Computed values

## InGaO3 (indium gallium oxide) in P63/mmc
PBE+D3(BJ) results
Voigt–Reuss–Hill shear modulus: 72.35 GPa
E_VRH: 190.6 GPa
c11: 260.3 GPa
c12: 141.6 GPa
c13: 123.4 GPa